{"compound": "Mg8Ru", "space_group": "I4/mmm", "method": "DFT-r2SCAN", "real part of the relative permittivity at 633 nm": -12, "absorptive part ε_2 of the complex permittivity for 633 nm light": 33}
{"compound": "SrHPO3·H2O", "space_group": "P21/c", "method": "r2SCAN+rVV10", "strontium electric field gradient (V_zz) [×10²¹ V/m²]": 5.70, "asymmetry parameter of the electric field gradient at Sr": 0.95, "Sr quadrupolar coupling magnitude [MHz]": 42.1, "frequency of the uppermost Sr NQR line [MHz]": 6.47, "phosphorus electric field gradient (V_zz) [×10²¹ V/m²]": 1.00, "asymmetry parameter of the electric field gradient at P": 0.14}
{"compound": "RhY7S5", "space_group": "Cmcm", "method": "DFT-HSE06", "theoretical band gap E_g [eV]": 0.00}
{"compound": "ScMg4Zr2", "space_group": "I4/mmm", "method": "DFT-r2SCAN", "average volume per atom [A^3/atom]": 22.8}
{"compound": "PuCsBr6", "space_group": "R-3m", "method": "r2SCAN+U", "cesium electric field gradient (V_zz) [×10²¹ V/m²]": -1.70, "asymmetry parameter of the electric field gradient at Cs": 0.02, "Cs quadrupolar coupling magnitude [MHz]": 0.141, "frequency of the uppermost Cs NQR line [MHz]": 0.030, "bromine electric field gradient (V_zz) [×10²¹ V/m²]": 21.1, "asymmetry parameter of the electric field gradient at Br": 0.19}
{"compound": "Yb4O4Se3", "space_group": "C2/m", "method": "DFT-r2SCAN", "absolute local spin moment on Yb including SOC [Bohr magnetons]": 0.70, "total spin magnetic moment with spin-orbit coupling [μB per formula unit]": 2.95}
{"compound": "C4H6CdO6", "space_group": "P-1", "method": "r2SCAN+rVV10", "formation energy [eV/atom]": -0.89}
{"compound": "SnRb2Cl4F2", "space_group": "C2/m", "method": "r2SCAN+rVV10 shifted to the HSE06 gap", "lowest photon energy with direct absorption coefficient α_dir ≥ 1 μm⁻¹ [eV]": 5.26, "theoretical offset of the absorption onset above the band gap [eV]": 0.47, "lowest photon energy with direct absorption coefficient α_dir ≥ 10 μm⁻¹ [eV]": 5.56, "589 nm absorption coefficient due to k-conserving transitions [per μm]": 0.00, "ideal solar cell efficiency for a 0.5 μm thick absorber with direct absorption only [%]": 0.0}
{"compound": "Al4NiMgO8", "space_group": "R3m", "method": "r2SCAN+U shifted to the HSE06 gap", "lowest photon energy with direct absorption coefficient α_dir ≥ 1 μm⁻¹ [eV]": 5.44, "theoretical offset of the absorption onset above the band gap [eV]": 0.27, "lowest photon energy with direct absorption coefficient α_dir ≥ 10 μm⁻¹ [eV]": 5.65, "589 nm absorption coefficient due to k-conserving transitions [per μm]": 0.00, "ideal solar cell efficiency for a 0.5 μm thick absorber with direct absorption only [%]": 0.0}
{"compound": "PdZrSc4", "space_group": "P4/mmm", "method": "DFT-r2SCAN", "σ_abs/V for a small spherical nanoparticle in water at λ = 400–700 nm [μm²/μm³]": 23, "σ_abs/V for a small spherical nanoparticle in water at λ = 700–1350 nm [μm²/μm³]": 6.1}
{"compound": "ZrIn2Cl5F", "space_group": "I4mm", "method": "r2SCAN+rVV10", "electron eff. mass (ab plane) [m₀]": 1.3, "electron effective mass along the c axis [m₀]": 7.4}
{"compound": "Fe3Y2Si5", "space_group": "Ibam", "method": "DFT-r2SCAN", "n(Y 4d) per atom summed over filled states": 2.4, "DOS-weighted average of E − E_F over occupied Y 4d states [eV]": -3.09, "n(Fe 3d) per atom summed over filled states": 7.0, "DOS-weighted average of E − E_F over occupied Fe 3d states [eV]": -2.14, "n(Si 3p) per atom summed over filled states": 2.9, "DOS-weighted average of E − E_F over occupied Si 3p states [eV]": -3.91}
{"compound": "La2MnCuAs2O2", "space_group": "P-4m2", "method": "DFT-r2SCAN", "shear modulus μ [GPa]": 40.8, "Young's modulus E [GPa]": 104, "Poisson's ratio": 0.28, "ρ_calc [g/cc]": 6.43, "incompressibility K [GPa]": 76.5, "elastic anisotropy index Aᵁ": 0.63}
{"compound": "Rb8As2Se", "space_group": "Immm", "method": "r2SCAN+rVV10 shifted to the HSE06 gap", "refractive index extrapolated to infinite wavelength": 2.36, "high-frequency relative permittivity": 5.58, "index of refraction at 589 nm": 2.68, "birefringence Δn at long wavelengths": 0.080, "birefringence (λ = 589 nm)": 0.281, "lowest photon energy with direct absorption coefficient α_dir ≥ 1 μm⁻¹ [eV]": 1.14}
{"compound": "AuYAs2", "space_group": "Cmce", "method": "DFT-r2SCAN", "orbital-resolved DOS at E_F for Y 4d (eV⁻¹ per Y atom)": 0.096, "orbital-resolved DOS at E_F for Au 5d (eV⁻¹ per Au atom)": 0.041, "orbital-resolved DOS at E_F for As 4s (eV⁻¹ per As atom)": 0.017, "orbital-resolved DOS at E_F for As 4p (eV⁻¹ per As atom)": 0.20}
{"compound": "CrRaP2O7", "space_group": "P-1", "method": "r2SCAN+U", "electron effective mass [m₀]": 41.00}